First-principles data

[r2SCAN+rVV10] (1,5-cyclooctadiene)(ethylcyclopentadienyl)iridium adsorbed on bare Ir(111), coverage 0.63 per nm², intact: net Bader charge on the adsorbate = 0.20 e, work function change on adsorption = -1.20 eV
[rev-vdW-DF2] CH3C(CH)CH3 adsorbate on the Si termination of hexagonal MoSi2(10-11): net Bader charge on the adsorbate = -0.73 e, work function change on adsorption (one adsorbate per 1.07 nm²) = -0.77 eV, highest harmonic wavenumber of the adsorbate = 3028 cm-1
[rev-vdW-DF2] SiH2OC(CH3)(CHC(CH3)(O)) adsorbed on the Ni(111) surface (remark: some starts fell apart, so it may be short-lived): net Bader charge on the adsorbate = -0.31 e, work function change on adsorption (one adsorbate per 0.85 nm²) = -0.86 eV, highest harmonic wavenumber of the adsorbate = 3062 cm-1
[r2SCAN+rVV10] HNMe2 adsorbed on bare Ta(110), coverage 0.81 per nm², intact: net Bader charge on the adsorbate = -0.02 e, work function change on adsorption = -0.95 eV
[r2SCAN+rVV10] SiMe3(NEt2) adsorbed on 4H-SiC(0001), with one OH on each top Si atom, coverage 1.02 per nm², intact (remark: an idealized termination): net Bader charge on the adsorbate = 0.02 e, vacuum level shift on adsorption = -0.08 eV
[r2SCAN+rVV10] H2 adsorbed on the α-cristobalite SiO2 (101) surface with 2.4 OSiMe3 nm⁻² and 2.4 OH nm⁻², coverage 0.61 per nm², intact (remark: one of several forms of this termination): net Bader charge on the adsorbate = 0.00 e, vacuum level shift on adsorption = 0.00 eV
[rev-vdW-DF2] Cp adsorbed on N/Ti-terminated TiN(100): net Bader charge on the adsorbate = -0.58 e, work function change on adsorption (one adsorbate per 1.07 nm²) = 0.47 eV, highest harmonic wavenumber of the adsorbate = 3127 cm-1
[r2SCAN+rVV10] EtOH adsorbed on chlorinated monoclinic HfO2(-111), with 2.3 terminal Cl and 6.9 bridging Cl per nm², coverage 0.76 per nm², intact: net Bader charge on the adsorbate = 0.04 e, vacuum level shift on adsorption = -0.63 eV
[r2SCAN+rVV10] TiCl4 on InP(100)-(2×2) whose top layer is P dimers, each capped by one H, coverage 0.72 per nm², intact: net Bader charge on the adsorbate = -0.36 e, vacuum level shift on adsorption = 0.59 eV
[rev-vdW-DF2] CH3OH on Ru(10-15) with preadsorbed ethylbenzene (1.8 molecules/nm²), 1.69 nm² cell, PhEt: ethylbenzene: net Bader charge on the adsorbate = -0.03 e, work function change on adsorption = -0.20 eV, highest harmonic wavenumber of the adsorbate = 3266 cm-1
[r2SCAN+rVV10] SiMe3Cl adsorbed on Si(111), with one H on each top Si atom, coverage 0.87 per nm², intact: net Bader charge on the adsorbate = -0.01 e, vacuum level shift on adsorption = -0.30 eV
[r2SCAN+rVV10] SiH3Cl on clean Mo(110), coverage 0.89 per nm², intact (remark: at best metastable, as a reacted form is lower in r2SCAN+rVV10): net Bader charge on the adsorbate = -0.77 e, work function change on adsorption = 0.14 eV